Q: What does r2SCAN give for non-crystalline Fe$_{0.56}$B$_{0.26}$Cr$_{0.18}$ (remark: a learned potential made the glass)?
A: The harmonic heat capacity (500 K) is 0.535 J/(g K) and the harmonic heat capacity (600 K) is 0.546 J/(g K).

Q: What does r2SCAN+rVV10 give for glassy Si$_{0.9}$Ca$_{0.1}$O$_x$ (remark: a learned potential made the glass; the cells have voids)?
A: The harmonic heat capacity (100 K) is 0.268 J/(g K), the harmonic heat capacity (150 K) is 0.417 J/(g K), the harmonic heat capacity (200 K) is 0.542 J/(g K), the harmonic heat capacity (250 K) is 0.645 J/(g K), the harmonic heat capacity (300 K) is 0.732 J/(g K) and the harmonic heat capacity (400 K) is 0.865 J/(g K).

Task: estimate the r2SCAN+rVV10 result for glassy Hf$_{0.57}$Al$_{0.36}$Zr$_{0.07}$O$_x$ (remark: a learned potential made the glass).
Answer: harmonic heat capacity (100 K) 0.130 J/(g K), harmonic heat capacity (150 K) 0.203 J/(g K), harmonic heat capacity (200 K) 0.263 J/(g K), harmonic heat capacity (250 K) 0.310 J/(g K), harmonic heat capacity (300 K) 0.345 J/(g K) and harmonic heat capacity (400 K) 0.391 J/(g K)

Q: What does r2SCAN+rVV10 give for glassy Ta$_{0.48}$W$_{0.26}$Ge$_{0.17}$Ti$_{0.09}$O$_x$ (remark: a learned potential made the glass; the cells have voids)?
A: The harmonic heat capacity (500 K) is 0.396 J/(g K) and the harmonic heat capacity (600 K) is 0.412 J/(g K).